BiLaS<sub>3</sub> (space group P2<sub>1</sub>/m, #11) by r2SCAN+rVV10 => S 3p electron count per atom (filled states) 4.7, S 3p-band center vs. VBM (occupied states) -2.17 eV
Y2Ti3Ge4 (space group P21/c) by DFT (r2SCAN) => Y 4d electron count per atom (filled states) 2.2, band center ε_4d − E<sub>F</sub> of occupied Y states -2.48 eV, Ti 3d electron count per atom (filled states) 2.9, band center ε_3d − E<sub>F</sub> of occupied Ti states -1.54 eV, Ge 4s electron count per atom (filled states) 1.4, band center ε_4s − E<sub>F</sub> of occupied Ge states -8.82 eV
MgMnIr4Ga2 (space group P4/mmm) by DFT (r2SCAN) => Mn 3d electron count per atom (filled states) 5.5, band center ε_3d − E<sub>F</sub> of occupied Mn states -3.06 eV, Ir 5d electron count per atom (filled states) 8.2, band center ε_5d − E<sub>F</sub> of occupied Ir states -3.08 eV, Ga 4s electron count per atom (filled states) 1.2, band center ε_4s − E<sub>F</sub> of occupied Ga states -7.96 eV
CuY<sub>4</sub>Ge<sub>8</sub> (space group Pmm2, #25) by DFT (r2SCAN) => Ge 4p electron count per atom (filled states) 2.8, band center ε_4p − E<sub>F</sub> of occupied Ge states -2.86 eV
PdNiTa (space group Cmcm, #63) by DFT (r2SCAN) => Ta 5d electron count per atom (filled states) 4.0, band center ε_5d − E<sub>F</sub> of occupied Ta states -2.91 eV, Ni 3d electron count per atom (filled states) 8.8, band center ε_3d − E<sub>F</sub> of occupied Ni states -2.30 eV, Pd 4d electron count per atom (filled states) 9.2, band center ε_4d − E<sub>F</sub> of occupied Pd states -3.68 eV
CaLa4Ru2 (space group P21/m) by DFT (r2SCAN) => La 5d electron count per atom (filled states) 2.2, band center ε_5d − E<sub>F</sub> of occupied La states -1.83 eV, La 4f electron count per atom (filled states) 0.2, band center ε_4f − E<sub>F</sub> of occupied La states -1.94 eV, Ru 4d electron count per atom (filled states) 7.4, band center ε_4d − E<sub>F</sub> of occupied Ru states -2.31 eV
Y5Ni2Ge (space group I4/mcm) by DFT (r2SCAN) => Y 4d electron count per atom (filled states) 2.1, band center ε_4d − E<sub>F</sub> of occupied Y states -1.67 eV, Ni 3d electron count per atom (filled states) 8.9, band center ε_3d − E<sub>F</sub> of occupied Ni states -1.94 eV, Ge 4s electron count per atom (filled states) 1.4, band center ε_4s − E<sub>F</sub> of occupied Ge states -8.37 eV
Bi<sub>6</sub>In<sub>8</sub>Ca (space group R-3, #148) by r2SCAN+rVV10 => In 5s electron count per atom (filled states) 1.5, band center ε_5s − E<sub>F</sub> of occupied In states -4.70 eV, In 5p electron count per atom (filled states) 1.6, Bi 6s electron count per atom (filled states) 1.7, band center ε_6s − E<sub>F</sub> of occupied Bi states -10.97 eV, Bi 6p electron count per atom (filled states) 3.4